Calculated properties

Mo(110)-(2×1) with 0.5 ML of O in threefold hollow sites, surface Mo atom (bonded to O and 10 Mo, and to Zn of the adsorbate; 1.2 Å below the adsorbate-free surface's top heavy atom; one of 2 alike) beside reacted ZnEt2 (split into C2H5Zn (on Mo) and C2H5 (on Mo)), surface coverage 0.89 nm⁻²; r²SCAN on r²SCAN+rVV10 geometries (remark: other products may be lower); Bader effective charge of molybdenum in the ground state: 0.32 e; Q_Bader of Mo (final state, incl. core-hole charge): -0.12 e; highest minus lowest initial-state Mo 3d5/2 core-level shift (CLS) among like atoms: 0.10 eV